HSE06 run on Cs3LiPd2H4 [Amm2] finished: theoretical band gap Eg = 0.8 eV
BLYP run on Al3 As7 Ga3 In1 [R3m], -1.5% (0001) biaxial strain finished: theoretical band gap Eg = 0.5 eV
B1WC run on Be2 Hg1 Se1 Te3 Zn1 [Pmm2] finished: theoretical band gap Eg = 1.8 eV
evGW0@r²SCAN run on Ga2 Mg3 P4 [C2/c], at 6 gigapascals finished: theoretical band gap Eg = 1.4 eV
LDA run on S3 Se3 Ti1 Zr2 [R3], -1% [11-20] uniaxial strain (remark: doubtful: the gap is so narrow that the bands may be crossed or inverted) finished: theoretical band gap Eg = 0.0 eV
HSE06 run on Cr3 N4 Ta4 W1 [Amm2] finished: theoretical band gap Eg = 0.0 eV
r2SCAN run on Co2 Ga1 Hf2 In1 Ir2 [P-4m2], +2% equibiaxial strain in (001), other strain components zero finished: theoretical band gap Eg = 0.0 eV
PBEsol run on N3 P1 Si2 [P21], using the Ge2PN3 cell parameters finished: theoretical band gap Eg = 1.5 eV